- Au$_{2}$Cl$_{6}$Ra (Immm): HSEsol density of states within about 0.2 eV of the Fermi energy 0.097 states/eV per atom
- Ti2C (Fd-3m): DFT-PBEsol heat of formation -0.7 eV atom⁻¹
- MgSi$_{2}$SrZn (I$\bar{4}$m2): OFR2 density of states within about 0.2 eV of the Fermi energy 0.227 states/eV per atom
- LaP$_{2}$Y (P4/mmm): MS2 density of states within about 0.4 eV of the Fermi energy 0.119 states/eV per atom